Computed values

With DFT-HSE06, we obtain for the point defect Li_Mo (site 1 of 2) in α-nickel molybdate (space group C2/m) (1 in every 4 substituted) (remark: doubtful) a largest spin moment on one atom of 1.699 μB.

Calculations on LaIrAl (space group Pnma) with DFT-PBEsol yield a volume of 20.4 Å³ per atom.

With AM05, we obtain for a (100)-oriented Ti3W4 surface (space group Fmm2) (7.9-Å-thick slab) (remark: doubtful: it includes the strain energy of another functional's geometry) a surface energy of 3.25 J/m².

Calculations on a (001)-oriented Sc6FeZn5 surface (space group Immm) (20.6-Å-thick slab) with vdW-DF3-opt2 yield a density of states within about 0.2 eV of the Fermi level of 0.788 states/eV per atom.

Calculations on the point defect Sc_Hf (13-fold site) in Hf5Te4 (space group I4/m) (1 in every 15 substituted) with DFT-PBEsol yield a substitution energy of -0.55 eV.

Calculations on Ga3Al5N7As (space group Cm) with r2SCAN+SOC yield a density of states within about 0.4 eV of the Fermi level of 0.026 states/eV per atom.

Calculations on RhNi3 (space group Pm-3m) with DFT-PBEsol yield a net moment of 0.61 μB per atom.

With r2SCAN+SOC, we obtain for Be2Zn3SSe4 (space group Cm) a theoretical smallest direct gap of 2.674 eV.